| Compound | Case | Method | Work function [eV] |
|---|---|---|---|
| MoReS$_{4}$ | two-dimensional (2D) nanosheet | DFT-PBEsol | 4.52 |
| TaWMoS$_{6}$ | two-dimensional (2D) nanosheet | DFT-r2SCAN | 5.89 |